PtS₂Cl₆ [P1̄], at p = 1 GPa by r2SCAN+D3(BJ) => calculated lowest direct bandgap 2.046 eV
Y3Sc2Ga2N7 [I4/mmm] by DFT-HSE06 => calculated lowest direct bandgap 1.252 eV
Cs₂UO₂Cl₄ [C2/m], +1.5% equibiaxial strain in (010) by M05 => calculated lowest direct bandgap 5.033 eV
CaAu₂GeS₂Se₂ [C2], -1.2% equibiaxial strain in (100) by PBE0 => calculated lowest direct bandgap 2.942 eV
CdBH5 [C2/c] by DFT-HSE06 => calculated lowest direct bandgap 3.654 eV, directionally averaged hole effective mass (harmonic mean) 1.022 m0
InGa₅Te₃Se₃ [Cm], at p = 0.5 GPa by HSE06+D3(BJ) => calculated lowest direct bandgap 1.626 eV
C₄H₄GaI₃N₂ [P1̄], -2.4% equibiaxial strain in (010) by HISS+SOC => calculated lowest direct bandgap 3.519 eV
KBaP [F4̄3m], +2.4% equibiaxial strain in (110) by GW (G0W0 from r2SCAN) => calculated lowest direct bandgap 2.180 eV
CO₂ [P4₂/mnm] by DFT-HSE06 => calculated lowest direct bandgap 8.953 eV
Cs2HI [P4/mbm] by DFT-r2SCAN => calculated lowest direct bandgap 3.394 eV
CsRb₃Ir₂Sb₄ [Amm2] by TASK => calculated lowest direct bandgap 0.512 eV
In₃GaAl₆As₆Sb₄ [C2] by DFT-HSE06 => calculated lowest direct bandgap 1.385 eV